Calculated properties

With HISS + transition-state theory with a kT/h prefactor, we obtain for an undercoordinated C atom with three Si neighbours near the interface of 4H-SiC/SiO2 on the polar faces of the 4H-SiC (0.8 Å into the 4H-SiC from interface 2, the C face, (000-1), of 4H-SiC against SiO2, total charge 0, reaction: C-H + HCl → C-Cl + H2) (remark: one path at one site in one model; the reactants have a lower arrangement; not checked against measurements) a log10(kf/s⁻¹) with zero-point energy correction at 125 °C of -65.7 and a log10(kf/s⁻¹) with zero-point energy correction at 400 °C of -33.4.

Calculations on a regular bond between Si and O near the interface of HfO2/SiO2 on Si0.75Ge0.25(001) under strain to Si (1.7 Å into the amorphous SiO2 from interface 1, the upper (001) face of Si0.75Ge0.25 against SiO2, total charge 0, reaction: among the atoms of Si-O + H2O, a step that breaks Hf-O and O-H and forms O-H and Si-O) with HSE06 + transition-state theory with a kT/h prefactor (remark: one path at one site in one model; a more direct path may be much lower; an end point may not be fully relaxed; not checked against measurements) yield a log10(kf/s⁻¹) with zero-point energy correction at 125 °C of -24.1, a log10(kf/s⁻¹) with zero-point energy correction at 400 °C of -8.8, a log10 kr (s⁻¹, ZPE-corrected, T = 125 °C) of 6.1 and a log10 kr (s⁻¹, ZPE-corrected, T = 400 °C) of 9.1.

Calculations on a germanium dangling bond with two Si back-bonds and one Ge back-bond near the SiO2/Si0.25Ge0.75(001) interface, Si0.25Ge0.75 relaxed (0.9 Å into the Si0.25Ge0.75 from interface 1, total charge 0, reaction: Ge-H + HF → Ge-F + H2) with HISS + transition-state theory with a kT/h prefactor (remark: one path at one site in one model; an end point may not be fully relaxed; not checked against measurements) yield a log10(kf/s⁻¹) with zero-point energy correction at 125 °C of -10.9, a log10(kf/s⁻¹) with zero-point energy correction at 400 °C of -0.9, a log10 kr (s⁻¹, ZPE-corrected, T = 125 °C) of 0.1 and a log10 kr (s⁻¹, ZPE-corrected, T = 400 °C) of 5.5.

Calculations on a regular Si-O bond near the interface of orthorhombic Hf0.5Zr0.5O2(100) on amorphous SiO2 (0.6 Å into the amorphous SiO2 from interface 1, total charge 0, reaction: among the atoms of Si-O + NH3, a step that breaks Hf-O, Hf-O and N-H and forms Hf-O and O-H) with r2SCAN+rVV10 + transition-state theory with a kT/h prefactor (remark: one path at one site in one model; a more direct path may be much lower; not checked against measurements) yield a log10(kf/s⁻¹) with zero-point energy correction at 125 °C of -20.7, a log10(kf/s⁻¹) with zero-point energy correction at 400 °C of -6.7, a log10 kr (s⁻¹, ZPE-corrected, T = 125 °C) of 10.1 and a log10 kr (s⁻¹, ZPE-corrected, T = 400 °C) of 11.5.

Calculations on a regular Hf-O bond near the interface of orthorhombic HfO2(100) on amorphous SiO2 (0.6 Å into the orthorhombic HfO2 from interface 1, total charge 0, reaction: Hf-O + H2O → Hf-OH + H-O) with HSE06 + transition-state theory with a kT/h prefactor (remark: one path at one site in one model; a route with other bond changes is lower; not checked against measurements) yield a log10(kf/s⁻¹) with zero-point energy correction at 125 °C of 0.6, a log10(kf/s⁻¹) with zero-point energy correction at 400 °C of 5.9, a log10 kr (s⁻¹, ZPE-corrected, T = 125 °C) of 2.4 and a log10 kr (s⁻¹, ZPE-corrected, T = 400 °C) of 6.9.

Calculations on an O vacancy near the interface of an amorphous HfO2 layer on a WSe2 monolayer (1.5 Å into the amorphous HfO2 from interface 2, total charge +1, reaction: H in the O vacancy → the vacancy + H on a nearby anion) with r2SCAN+rVV10 + transition-state theory with a kT/h prefactor (remark: one path at one site in one model; may include a change elsewhere in the stack; not checked against measurements) yield a log10(kf/s⁻¹) with zero-point energy correction at 125 °C of -14.8, a log10(kf/s⁻¹) with zero-point energy correction at 400 °C of -3.2, a log10 kr (s⁻¹, ZPE-corrected, T = 125 °C) of 9.0 and a log10 kr (s⁻¹, ZPE-corrected, T = 400 °C) of 10.8.

Calculations on an N vacancy near the interface of Si3N4 on the polar faces of Al0.25Ga0.75N (0.8 Å into the Al0.25Ga0.75N from interface 2, the N face, (000-1), of Al0.25Ga0.75N against Si3N4, total charge +2, reaction: H in the N vacancy → the vacancy + H on a nearby anion) with r2SCAN + transition-state theory with a kT/h prefactor (remark: one path at one site in one model; not checked against measurements) yield a log10(kf/s⁻¹) with zero-point energy correction at 125 °C of -9.4, a log10(kf/s⁻¹) with zero-point energy correction at 400 °C of -0.1, a log10 kr (s⁻¹, ZPE-corrected, T = 125 °C) of -26.5 and a log10 kr (s⁻¹, ZPE-corrected, T = 400 °C) of -10.1.

Calculations on vacant O site near the junction of HfSiO4 with the (001) surface of Si (0.9 Å into the amorphous HfSiO4 from interface 1, the upper (001) face of Si against HfSiO4, total charge 0, reaction: Si-Si + H2 → Si-H + H-Si) with HISS + transition-state theory with a kT/h prefactor (remark: one path at one site in one model; not checked against measurements) yield a log10(kf/s⁻¹) with zero-point energy correction at 125 °C of -6.5, a log10(kf/s⁻¹) with zero-point energy correction at 400 °C of 1.6, a log10 kr (s⁻¹, ZPE-corrected, T = 125 °C) of -16.1 and a log10 kr (s⁻¹, ZPE-corrected, T = 400 °C) of -4.0.

Calculations on V_O near the SiO2/GaN(1-100) interface (0.7 Å into the amorphous SiO2 from interface 1, total charge 0, reaction: the O vacancy + H2 → 2 H on its cations) with r2SCAN + transition-state theory with a kT/h prefactor (remark: one path at one site in one model; an end point may not be fully relaxed; more than one step, with one saddle converged; not checked against measurements) yield a log10(kf/s⁻¹) with zero-point energy correction at 125 °C of -8.3 and a log10(kf/s⁻¹) with zero-point energy correction at 400 °C of 0.6.

With HSE06 + transition-state theory with a kT/h prefactor, we obtain for a near-interface Ga dangling bond backed by three As, HfO2 on GaAs(110) (1.0 Å into the GaAs from interface 1, the upper (110) face of GaAs against HfO2, total charge 0, reaction: Ga-H → bare Ga + H in a nearby bond) (remark: one path at one site in one model; the bonds that change differ from those named; not checked against measurements) a log10(kf/s⁻¹) with zero-point energy correction at 125 °C of -9.2, a log10(kf/s⁻¹) with zero-point energy correction at 400 °C of 0.0, a log10 kr (s⁻¹, ZPE-corrected, T = 125 °C) of 5.6 and a log10 kr (s⁻¹, ZPE-corrected, T = 400 °C) of 8.8.

Calculations on a Ge dangling bond (backed by three Ge) near the interface of GeO2 on Ge(001) (1.5 Å into the Ge from interface 2, total charge 0, reaction: Ge• + HF → Ge-F + H) with r2SCAN+rVV10 + transition-state theory with a kT/h prefactor (remark: one path at one site in one model; the released atom ends up bonded, not free; not checked against measurements) yield a log10(kf/s⁻¹) with zero-point energy correction at 125 °C of -4.5, a log10(kf/s⁻¹) with zero-point energy correction at 400 °C of 2.8, a log10 kr (s⁻¹, ZPE-corrected, T = 125 °C) of 8.4 and a log10 kr (s⁻¹, ZPE-corrected, T = 400 °C) of 10.5.

With r2SCAN+rVV10 + transition-state theory with a kT/h prefactor, we obtain for a Si dangling bond (backed by two Si and one O) near the interface of Al2O3 on Si(001) (0.6 Å into the Si from interface 2, the lower (001) face of Si against Al2O3, total charge 0, reaction: Si-H + HF → Si-F + H2) (remark: one path at one site in one model; r2SCAN's zero-point terms may not suit the hybrids; not checked against measurements) a log10(kf/s⁻¹) with zero-point energy correction at 125 °C of 7.3, a log10(kf/s⁻¹) with zero-point energy correction at 400 °C of 9.8, a log10 kr (s⁻¹, ZPE-corrected, T = 125 °C) of -9.1 and a log10 kr (s⁻¹, ZPE-corrected, T = 400 °C) of 0.1.

Calculations on a singly coordinated O bonded to one Si near the a-SiO2/monolayer MoS2 interface (1.6 Å into the amorphous SiO2 from interface 1, total charge 0, reaction: O-H + H′2 → O-H′ + HH′) with HISS + transition-state theory with a kT/h prefactor (remark: one path at one site in one model; the same calculation in HSE06 missed its lab check) yield a log10(kf/s⁻¹) with zero-point energy correction at 125 °C of -16.5, a log10(kf/s⁻¹) with zero-point energy correction at 400 °C of -4.3, a log10 kr (s⁻¹, ZPE-corrected, T = 125 °C) of -16.4 and a log10 kr (s⁻¹, ZPE-corrected, T = 400 °C) of -4.2.

Calculations on a regular silicon–nitrogen bond near the interface of nitrided SiO2 on silicon(001) (1.5 Å into the amorphous SiO2 from interface 1, total charge 0, reaction: Si-N + HCl → Si-Cl + H-N) with r2SCAN+rVV10 + transition-state theory with a kT/h prefactor (remark: one path at one site in one model; may include a change elsewhere in the stack; not checked against measurements) yield a log10(kf/s⁻¹) with zero-point energy correction at 125 °C of -21.8, a log10(kf/s⁻¹) with zero-point energy correction at 400 °C of -7.4, a log10 kr (s⁻¹, ZPE-corrected, T = 125 °C) of -14.0 and a log10 kr (s⁻¹, ZPE-corrected, T = 400 °C) of -2.8.

Calculations on a C dangling bond (backed by three Si) near the interface of Al2O3 on 4H-SiC(0001) (0.9 Å into the 4H-SiC from interface 2, the C face, (000-1), of 4H-SiC against Al2O3, total charge 0, reaction: C-H + H′2 → C-H′ + HH′) with HISS + transition-state theory with a kT/h prefactor (remark: one path at one site in one model; more than one step, with one saddle converged; the same calculation in HSE06 missed its lab check) yield a log10(kf/s⁻¹) with zero-point energy correction at 125 °C of -7.2, a log10(kf/s⁻¹) with zero-point energy correction at 400 °C of 1.2, a log10 kr (s⁻¹, ZPE-corrected, T = 125 °C) of -7.5 and a log10 kr (s⁻¹, ZPE-corrected, T = 400 °C) of 1.1.

Calculations on a regular Si–O bond near the SiO2/Si0.5Ge0.5(001) interface, with the Si0.5Ge0.5 strained to Si (0.8 Å into the amorphous SiO2 from interface 1, total charge 0, reaction: among the atoms of Si-O + H2O, a step that breaks O-H and forms Si-O, Si-O and O-H) with r2SCAN+rVV10 + transition-state theory with a kT/h prefactor (remark: one path at one site in one model; a more direct path may be much lower; not checked against measurements) yield a log10(kf/s⁻¹) with zero-point energy correction at 125 °C of -13.6, a log10(kf/s⁻¹) with zero-point energy correction at 400 °C of -2.5, a log10 kr (s⁻¹, ZPE-corrected, T = 125 °C) of 3.1 and a log10 kr (s⁻¹, ZPE-corrected, T = 400 °C) of 7.4.